Calculated properties

- Mo(NH<sub>2</sub>)(PF<sub>3</sub>)<sub>2</sub>* → Mo(NH)(PF<sub>3</sub>)<sub>2</sub>* + H* on the Mo/N-terminated β-Mo<sub>2</sub>N(001) surface: harmonic transition-state theory on RPBE//rev-vdW-DF2 log10 of the forward rate constant in s⁻¹ (200 °C) 1.4, log10 of the forward rate constant in s⁻¹ (300 °C) 3.6, log10 of the forward rate constant in s⁻¹ (400 °C) 5.2, log10 of the backward rate constant in s⁻¹ (300 °C, per site at unit coverages) 1.2
- reaction CuCl* + H* → Cu* + HCl* on Al/Cu-terminated θ-CuAl2(101): harmonic transition-state theory on rev-vdW-DF2 (remark: this method missed its lab check on barriers; the saddle is only one stage's, and another may be higher; DFT didn't follow the whole path) log10 of the forward rate constant in s⁻¹ (200 °C, per site at unit coverages) -2.4, log10 of the forward rate constant in s⁻¹ (300 °C, per site at unit coverages) 0.4, log10 of the forward rate constant in s⁻¹ (400 °C, per site at unit coverages) 2.4, log10 of the backward rate constant in s⁻¹ (300 °C, per site at unit coverages) 11.3
- H<sub>2</sub>* → 2 H* on the (112) facet of tetragonal WSi<sub>2</sub>, Si-terminated and precovered with 12.1 O per nm², cell cross-section 1.24 nm^2: harmonic transition-state theory on rev-vdW-DF2 (remark: this method missed its lab check on clean surfaces' barriers; the surface itself rearranges; the barrier may be too high, as the path starts above the reactants' lowest state; the layer rearranges into a higher form than its reference, and a lower one may exist; may include a further rebuilding of the surface) log10 of the forward rate constant in s⁻¹ (200 °C) 1.4, log10 of the forward rate constant in s⁻¹ (300 °C) 3.0, log10 of the forward rate constant in s⁻¹ (400 °C) 4.0
- reaction Ir(cod)(Cp)* → Ir(cod)* + (Cp)* on Ir(111) precovered with 5.6 CO per nm², 1.61 nm² cell, cod: 1,5-cyclooctadiene: harmonic transition-state theory on rev-vdW-DF2 (remark: this method missed its lab check on clean surfaces' barriers; the path may rise further; only an estimate, as no saddle converged; may be too fast, as any rise to the separated fragments isn't counted) log10 of the forward rate constant in s⁻¹ (200 °C) 6.5, log10 of the forward rate constant in s⁻¹ (300 °C) 7.4, log10 of the forward rate constant in s⁻¹ (400 °C) 8.1